vdW-DF-C09 gives a two-dimensional crystal of MoSSe (untwisted bilayer, S facing a hollow of the other layer) an adhesion energy between the two layers of 0.496 J/m^2.